DFT results

PET-OMat-S (machine-learned potential) gives AuSc2 (I4/mmm, #139) a lowest optical-branch frequency at the BZ center (negative for an imaginary mode) of 109.2 cm-1.